Simulation summary

When B2AsP (P-4m2) is calculated with DFT-r2SCAN, the occupied P 3p band centre relative to the VBM is -5.27 eV. We ran DFT-r2SCAN on Na3U2VSe6 (C2/m) and found that its occupied Se 4p band centre relative to the VBM is -3.27 eV. We ran r2SCAN+rVV10 on Rb2SiTeSeS (C2/m) and found that its occupied Te 5p band centre relative to the VBM is -0.93 eV, its Se 4p PDOS per atom integrated over occupied states is 4.9, its occupied Se 4p band centre relative to the VBM is -1.40 eV, its S 3p PDOS per atom integrated over occupied states is 4.7 and its occupied S 3p band centre relative to the VBM is -3.10 eV. We ran r2SCAN+U+rVV10 on Fe2GaCl8 (Cm) and found that its occupied Cl 3p band centre relative to the VBM is -2.82 eV. We ran r2SCAN+rVV10 on CsPbInBr4 (I4mm) and found that its occupied In 5s band centre relative to the VBM is -2.90 eV, its In 5p PDOS per atom integrated over occupied states is 0.7, its Br 4p PDOS per atom integrated over occupied states is 5.5 and its occupied Br 4p band centre relative to the VBM is -2.14 eV. When ordered Bi2Te0.5S2.5 (C2/m) is calculated with r2SCAN+rVV10, the occupied Te 5p band centre relative to the VBM is -2.36 eV, the S 3p PDOS per atom integrated over occupied states is 4.7 and the occupied S 3p band centre relative to the VBM is -2.00 eV. We ran r2SCAN+rVV10 on Rb2LiCmCl6 (Fm-3m) and found that its occupied Cl 3p band centre relative to the VBM is -1.62 eV. When GdSeI (Pmmn) is calculated with r2SCAN+rVV10, the occupied I 5p band centre relative to the VBM is -1.40 eV. When AgCuHfSe3 (Cmcm) is calculated with DFT-r2SCAN, the occupied Se 4p band centre relative to the VBM is -3.53 eV. When Ba3AgUS6 (R-3c) is calculated with r2SCAN+rVV10, the occupied U 5f band centre relative to the VBM is -0.93 eV, the S 3p PDOS per atom integrated over occupied states is 4.9 and the occupied S 3p band centre relative to the VBM is -2.01 eV. When BeCdGe2P4 (I-4) is calculated with DFT-r2SCAN, the occupied P 3p band centre relative to the VBM is -3.07 eV. When RbAcGeSe4 (P2_1/m) is calculated with r2SCAN+rVV10, the occupied Ge 4s band centre relative to the VBM is -9.40 eV, the Ge 4p PDOS per atom integrated over occupied states is 2.3, the Se 4p PDOS per atom integrated over occupied states is 4.6 and the occupied Se 4p band centre relative to the VBM is -1.84 eV. When Cs4Sb2Se5 (Cm) is calculated with r2SCAN+rVV10, the occupied Se 4p band centre relative to the VBM is -1.27 eV. We ran r2SCAN+rVV10 on UHSeI (R3m) and found that its occupied Se 4p band centre relative to the VBM is -2.07 eV, its I 5p PDOS per atom integrated over occupied states is 4.9 and its occupied I 5p band centre relative to the VBM is -3.13 eV. When K2SrGaBr5 (Cmc2_1) is calculated with r2SCAN+rVV10, the occupied Br 4p band centre relative to the VBM is -2.51 eV. We ran DFT-r2SCAN on NaCuGa2Se4 (I-4) and found that its occupied Se 4p band centre relative to the VBM is -2.87 eV. We ran r2SCAN+rVV10 on MnIn2SeS3 (P1) and found that its occupied Se 4p band centre relative to the VBM is -2.21 eV, its S 3p PDOS per atom integrated over occupied states is 4.8 and its occupied S 3p band centre relative to the VBM is -2.54 eV. We ran r2SCAN+rVV10 on NpBr6Cl (C2/m) and found that its occupied Cl 3p band centre relative to the VBM is -2.92 eV. We ran r2SCAN+U+rVV10 on LiMnIn2Cl5 (Cmc2_1) and found that its occupied Cl 3p band centre relative to the VBM is -3.34 eV. When KBiZnTe3 (P2_1/m) is calculated with r2SCAN+rVV10, the occupied Zn 3d band centre relative to the VBM is -6.74 eV, the Te 5s PDOS per atom integrated over occupied states is 1.9, the occupied Te 5s band centre relative to the VBM is -10.34 eV, the Te 5p PDOS per atom integrated over occupied states is 4.8 and the occupied Te 5p band centre relative to the VBM is -1.73 eV. We ran r2SCAN+rVV10 on RbPbBeBr5 (C2/c) and found that its occupied Br 4p band centre relative to the VBM is -1.80 eV. When FrCeZnTe3 (Cmcm) is calculated with r2SCAN+rVV10, the occupied Te 5s band centre relative to the VBM is -10.97 eV, the Te 5p PDOS per atom integrated over occupied states is 4.8 and the occupied Te 5p band centre relative to the VBM is -2.29 eV. When RbTl2Sn2Cl7 (Imm2) is calculated with r2SCAN+rVV10, the occupied Sn 5s band centre relative to the VBM is -5.14 eV, the Sn 5p PDOS per atom integrated over occupied states is 1.5, the Cl 3p PDOS per atom integrated over occupied states is 5.5 and the occupied Cl 3p band centre relative to the VBM is -2.96 eV. We ran r2SCAN+rVV10 on Cs6PbS4 (P63mc) and found that its occupied S 3p band centre relative to the VBM is -1.46 eV. We ran r2SCAN+rVV10 on CsAcHgSe3 (Cmcm) and found that its occupied Ac 5f band centre relative to the VBM is -2.14 eV, its Se 4p PDOS per atom integrated over occupied states is 4.8 and its occupied Se 4p band centre relative to the VBM is -1.21 eV. When BiMnSe2Br (Pnma) is calculated with r2SCAN+rVV10, the occupied Se 4p band centre relative to the VBM is -2.57 eV, the Br 4p PDOS per atom integrated over occupied states is 5.6 and the occupied Br 4p band centre relative to the VBM is -2.91 eV. We ran r2SCAN+rVV10 on Tl9ScTe6 (I4/m) and found that its occupied Te 5s band centre relative to the VBM is -10.71 eV, its Te 5p PDOS per atom integrated over occupied states is 4.4 and its occupied Te 5p band centre relative to the VBM is -2.03 eV. We ran r2SCAN+U+rVV10 on NaTl2VCl6 (C2/m) and found that its occupied Cl 3p band centre relative to the VBM is -2.31 eV. When Na2MnNp2S6 (C2/m) is calculated with DFT-r2SCAN, the occupied S 3p band centre relative to the VBM is -2.36 eV. We ran r2SCAN+rVV10 on Cs4In2S5 (P-1) and found that its occupied S 3p band centre relative to the VBM is -1.18 eV. When BaPbSnBr6 (P4_2nm) is calculated with r2SCAN+rVV10, the occupied Sn 5s band centre relative to the VBM is -5.00 eV, the Sn 5p PDOS per atom integrated over occupied states is 1.4, the Br 4p PDOS per atom integrated over occupied states is 5.5 and the occupied Br 4p band centre relative to the VBM is -2.22 eV. We ran r2SCAN+U+rVV10 on TlTi2Br6 (C2/m) and found that its occupied Br 4p band centre relative to the VBM is -3.52 eV.